We ran DFT (r2SCAN) on GeSi₂C₃ (Cmc2₁, #36) and found that its ρ is 4.21 g/cm3, its energy relative to the most stable decomposition products is 126 meV atom⁻¹ and its atomisation energy per atom is 6.08 eV/atom.
We ran DFT (r2SCAN) on Sr3CoN3 (P63/m) and found that its ρ is 4.56 g/cm3, its energy relative to the most stable decomposition products is -2 meV atom⁻¹ and its atomisation energy per atom is 4.20 eV/atom.